| crystal | symmetry | method | result |
|---|---|---|---|
| orthorhombic Hf2TiC2 | Pmmn | r²SCAN | plasma frequency 2.20 eV; rms Fermi velocity 2.65 ×10⁵ m/s; resistivity times mean free path 31.4 ×10⁻¹⁶ Ω m²; lowest plasma frequency 0.88 eV; highest plasma frequency 2.94 eV; resistivity times mean free path along best axis 19.2 ×10⁻¹⁶ Ω m² |
| orthorhombic Sr4PtAg3 | Pmm2 | r²SCAN | states at the Fermi level per eV per atom of its element (Sr 4d) 0.54; states at the Fermi level per eV per atom of its element (Pt 5d) 0.13; states at the Fermi level per eV per atom of its element (Ag 4d) 0.026 |
| FeNiGaAl | Pmmm | r²SCAN | states at the Fermi level per eV per atom of its element (Fe 3d) 0.49; states at the Fermi level per eV per atom of its element (Ni 3d) 0.44; states at the Fermi level per eV per atom of its element (Ga 4s) 0.027; states at the Fermi level per eV per atom of its element (Ga 4p) 0.084; states at the Fermi level per eV per atom of its element (Al 3p) 0.098 |
| Ir2CuInB | P4/mmm | r²SCAN | field gradient Vzz (Cu) -1.18 ×10²¹ V/m²; field gradient's asymmetry (Cu) 0.00; quadrupole coupling size (Cu) 6.25 MHz; highest NQR line (Cu) 3.13 MHz; field gradient Vzz (In) -7.79 ×10²¹ V/m²; field gradient's asymmetry (In) 0.00 |
| orthorhombic TaCrCo | Imma | r²SCAN | reflectance (450 nm) 59 %; reflectance (550 nm) 60 %; reflectance (633 nm) 61 %; reflectance (650 nm) 61 % |
| V3Fe | Pm-3n | r²SCAN | volume 12 Å³/atom |
| monoclinic BiOs2O6 | C2/c | r²SCAN | resistivity times mean free path along worst axis 70.9 ×10⁻¹⁶ Ω m² |
| monoclinic HoErO2Se | P2_1/m | r2SCAN shifted to the HSE06 gap | refractive index at long wavelengths 2.22; electronic permittivity 4.91; refractive index at 589 nm 2.29; birefringence at long wavelengths 0.132; birefringence at 589 nm 0.162; Abbe number 21 |